Simulation summary

O-precovered Ru(0001) (0.25 ML, hcp sites, 2×2), Si atom (bonded to 2 H and 2 I, and to O of the surface) of intact adsorbed SiH2I2, coverage 0.99 × 10¹⁴ cm⁻² by r2SCAN ΔSCF on r2SCAN+rVV10 geometries (remark: not checked against measurements; at best metastable, as a reacted form is lower) => Si 2p3/2 core-level shift relative to Si bonded to 2 H and 2 I in gas-phase SiH2I2 after adding the work function of the adsorbate-free surface -2.24 eV, Si 2p3/2 core-level shift in the initial-state approximation, referenced to Si with 2 H and 2 I bonded neighbors in gaseous SiH2I2, with the pre-adsorption work function added 0.04 eV, final-state (screening) part of the Si 2p3/2 shift (relative to Si bonded to 2 H and 2 I in gaseous SiH2I2, after adding the adsorbate-free surface's work function) -2.28 eV
clean c-TaN(100) with a distorted structure, Si atom (bonded to 3 C and Cl) of intact adsorbed SiMe3Cl, coverage 0.65 × 10¹⁴ cm⁻² by PBEsol ΔSCF on r2SCAN+rVV10 geometries (remark: not checked against measurements; the thin slab distorts; the surface is metastable, as it has a lower form; the slab is probably too thin, so it may be 0.4 eV off; at best metastable, as a reacted form is lower; the hole is probably overscreened in this small cell) => Si 2p3/2 core-level shift relative to Si bonded to 3 C and Cl in gas-phase SiMe3Cl (adsorbate-free surface's work function added) -1.15 eV
α-cristobalite SiO2(101) with 4.9 single silanols per nm², Si atom (in C6H18N3Si; bonded to 3 N, and to O of the surface) of the adsorbed product of the step O-H* + SiH(NMe2)3 → O-Si(NMe2)3* + H2, coverage 0.61 per nm² by PBEsol ΔSCF on r2SCAN+rVV10 geometries (remark: not checked against measurements; the product may have lower forms) => core-level Si 2p3/2 binding-energy shift (relative to Si bonded to H and 3 N in gaseous SiH(NMe2)3) 0.81 eV
Si(100)-(2×1) with one OH and one H coadsorbed on each dimer in a non-alternating arrangement along the row, Si atom (in SiH3; bonded to 3 H, and to Si of the surface) of reacted Si2H6 (split into SiH3 (on Si) and H4OSi (with OH from the slab, with no bond to the surface)), coverage 0.85 × 10¹⁴ cm⁻² by PBEsol ΔSCF on r2SCAN+rVV10 geometries (remark: not checked against measurements; other products may be lower) => Si 2p3/2 core-level shift with respect to Si bound to 3 H and another Si in gaseous Si2H6 -2.04 eV
Ir(111) with one fcc-bound O atom per four top-layer Ir atoms (2×2 periodicity), Si atom (bonded to H and 3 Cl, and to O and Ir of the surface) of intact adsorbed SiHCl3, coverage 0.98 × 10¹⁴ cm⁻² by RPBE ΔSCF on r2SCAN+rVV10 geometries (remark: not checked against measurements; partly dissociated, with a bond stretched by over 18%; at best metastable, as a reacted form is lower) => Si 2p3/2 XPS chemical shift with respect to Si bound to H and 3 Cl in gas-phase SiHCl3, aligned to the vacuum level by adding the adsorbate-free surface's work function -2.81 eV
bare, unpassivated NiSi(010) (space group No. 62, Pnma setting, b shortest), Si atom (bonded to 2 H and N, and to 2 Ni and Si of the surface) of intact adsorbed SiH3(NiPr2), coverage 0.89 × 10¹⁴ cm⁻² by r2SCAN ΔSCF on r2SCAN+rVV10 geometries (remark: not checked against measurements; the thin slab distorts; the surface is metastable, as it has a lower form) => Si 2p3/2 XPS chemical shift vs. Si bonded to 3 H and N in the free SiH3(NiPr2) molecule, corrected by adding the work function of the surface without the adsorbate -0.79 eV, initial-state part of the Si 2p3/2 shift (relative to Si bonded to 3 H and N in gaseous SiH3(NiPr2), after adding the adsorbate-free surface's work function) 2.11 eV, final-state (screening) part of the Si 2p3/2 shift (relative to Si bonded to 3 H and N in gaseous SiH3(NiPr2), after adding the adsorbate-free surface's work function) -2.90 eV
bare amorphous InGaZnO4, Si atom (in Cl5Si2; bonded to 2 Cl and Si, and to O of the surface) of reacted Si2Cl6 (split into Cl5Si2 (on O and Zn) and Cl (on Ga)), coverage 0.86 per nm² by PBEsol ΔSCF on r2SCAN+rVV10 geometries (remark: not checked against measurements; one small patch, and a learned potential made the glass; other products may be lower) => Si 2p3/2 core-level shift with respect to Si bound to 3 Cl and another Si in gaseous Si2Cl6 -1.00 eV
OH-terminated amorphous Al2O3 (7.2 OH nm⁻²), Si atom (bonded to 2 H and I, and to O of the surface) of intact adsorbed SiH2I2, coverage 0.90 × 10¹⁴ cm⁻² by HSE06 ΔSCF on r2SCAN+rVV10 geometries (remark: not checked against measurements; one small patch, and a learned potential made the glass; the surface is metastable, as it has a lower form; partly dissociated, with a bond stretched by over 18%; a bond of the surface opens) => Si 2p3/2 binding energy shift with respect to Si bound to 2 H and 2 I atoms in gaseous SiH2I2 -0.81 eV
clean TiN(100) slab, Si atom (bonded to 3 Cl, and to Ti of the surface) of intact adsorbed Si2Cl6, coverage 0.86 × 10¹⁴ cm⁻² by RPBE ΔSCF on r2SCAN+rVV10 geometries (remark: not checked against measurements; partly dissociated, with a bond stretched by over 18%) => Si 2p3/2 core-level shift relative to Si bonded to 3 Cl and one Si in gas-phase Si2Cl6 after adding the work function of the adsorbate-free surface -4.72 eV
pristine Cu(111), Si atom (bonded to 3 O and C) of intact adsorbed Si(nPr)(OMe)3, coverage 0.67 × 10¹⁴ cm⁻² by r2SCAN ΔSCF on r2SCAN+rVV10 geometries (remark: not checked against measurements) => core-level Si 2p3/2 binding-energy shift (relative to Si bonded to 3 O and C in gaseous Si(nPr)(OMe)3, after adding the adsorbate-free surface's work function) 0.12 eV, initial-state part of the Si 2p3/2 shift (relative to Si bonded to 3 O and C in gaseous Si(nPr)(OMe)3, after adding the adsorbate-free surface's work function) 1.79 eV, final-state (screening) part of the Si 2p3/2 shift (relative to Si bonded to 3 O and C in gaseous Si(nPr)(OMe)3, after adding the adsorbate-free surface's work function) -1.67 eV
pristine Mo(110), Si atom (bonded to 2 H and N, and to 2 Mo of the surface; one of 2 alike) of intact adsorbed trisilylamine, coverage 0.89 × 10¹⁴ cm⁻² by PBEsol ΔSCF on r2SCAN+rVV10 geometries (remark: not checked against measurements; partly dissociated, with a bond stretched by over 18%; at best metastable, as a reacted form is lower) => Si 2p3/2 XPS chemical shift vs. Si bonded to 3 H and N in the free SiH3(NSi2H6) molecule, corrected by adding the work function of the surface without the adsorbate -1.84 eV
pristine W(110), Si atom (bonded to O and 3 C) of intact adsorbed SiMe3(OMe), coverage 0.88 × 10¹⁴ cm⁻² by RPBE ΔSCF on r2SCAN+rVV10 geometries (remark: not checked against measurements; the hole is probably overscreened in this small cell) => core-level Si 2p3/2 binding-energy shift (relative to Si bonded to O and 3 C in gaseous SiMe3(OMe), after adding the adsorbate-free surface's work function) 0.06 eV
clean RuAl(110) slab, Si atom (bonded to 2 F, and to 2 Ru of the surface) of intact adsorbed SiF2, coverage 1.00 × 10¹⁴ cm⁻² by PBEsol ΔSCF on r2SCAN+rVV10 geometries (remark: not checked against measurements) => Si 2p3/2 CLS relative to Si coordinated to 2 F in an isolated SiF2 molecule, with the pre-adsorption surface work function added -5.05 eV
β-Si3N4 (0001) with surface densities of 6.0 nm⁻² for NH2 and 6.0 nm⁻² for NH, Si atom (in ClH2Si; bonded to 2 H and Cl, and to N of the surface) of the adsorbed product of the step N-H* + SiH2Cl2 → N-SiH2Cl* + HCl, coverage 0.67 × 10¹⁴ cm⁻² by r2SCAN ΔSCF on r2SCAN+rVV10 geometries (remark: not checked against measurements; the product may have lower forms) => Si 2p3/2 binding energy shift with respect to Si bound to 2 H and 2 Cl atoms in gaseous SiH2Cl2 -2.93 eV, ΔE_initial(Si 2p3/2) relative to Si bonded to 2 H and 2 Cl in SiH2Cl2(g) -1.76 eV, core-hole screening contribution to the Si 2p3/2 BE shift (referenced to Si with 2 H and 2 Cl bonded neighbors in SiH2Cl2 vapor) -1.17 eV
clean NiAl(110) slab, Si atom (in Cl2HSi; bonded to H and 2 Cl, and to Ni of the surface) of reacted SiHCl3 (split into Cl2HSi (on Ni) and Cl (on Al and Ni)), coverage 1.08 × 10¹⁴ cm⁻² by PBEsol ΔSCF on r2SCAN+rVV10 geometries (remark: not checked against measurements; other products may be lower) => Si 2p3/2 XPS chemical shift with respect to Si bound to H and 3 Cl in gas-phase SiHCl3, aligned to the vacuum level by adding the adsorbate-free surface's work function -3.58 eV
pristine Rh(111), Si atom (in H3NSi3; bonded to H and N, and to 3 Rh of the surface; one of 3 alike) of reacted trisilylamine (split into H3NSi3 (on Rh) and 6 × H (on Rh)), coverage 1.01 × 10¹⁴ cm⁻² by RPBE ΔSCF on r2SCAN+rVV10 geometries (remark: not checked against measurements; other products may be lower) => Si 2p3/2 XPS chemical shift vs. Si bonded to 3 H and N in the free SiH3(NSi2H6) molecule, corrected by adding the work function of the surface without the adsorbate -2.43 eV
pristine CoSi2(111) terminated by a complete Si–Co–Si triple layer, Si atom (bonded to 3 H and N) of intact adsorbed SiH3(NEt2), coverage 0.91 × 10¹⁴ cm⁻² by RPBE ΔSCF on r2SCAN+rVV10 geometries (remark: not checked against measurements; at best metastable, as a reacted form is lower) => core-level Si 2p3/2 binding-energy shift (relative to Si bonded to 3 H and N in gaseous SiH3(NEt2), after adding the adsorbate-free surface's work function) -0.26 eV
clean GaAs(110) slab, Si atom (in C3H9Si; bonded to 3 C, and to As of the surface) of the adsorbed product of the step SiMe3(NMe2) → SiMe3* + NMe2*, coverage 0.74 × 10¹⁴ cm⁻² by r2SCAN ΔSCF on r2SCAN+rVV10 geometries (remark: not checked against measurements; the product may have lower forms) => binding-energy shift ΔEB of the Si 2p3/2 level from that of Si bound to N and 3 C in gaseous (CH3)3SiN(CH3)2 -0.67 eV, initial-state part of the Si 2p3/2 shift (relative to Si bonded to N and 3 C in gaseous SiMe3(NMe2)) 1.31 eV, final-state (screening) part of the Si 2p3/2 shift (relative to Si bonded to N and 3 C in gaseous SiMe3(NMe2)) -1.98 eV